Simulation summary

We ran rigid-ion Morse (force field) on orthorhombic barium orthogermanate in Ama2 and found that its bulk modulus B is 52 GPa.